Calculated properties

B at the Σ11 [1$\bar{1}$0] symmetric tilt grain boundary with (113) boundary plane in fcc Cu, solute coverage 1.18 atoms/nm²
functional: DFT (PBEsol)
remark: the same calculation in r2SCAN missed its lab check
energy change on moving the solute from its most stable bulk Cu site to the most stable segregation site (negative if bound): -1.23 eV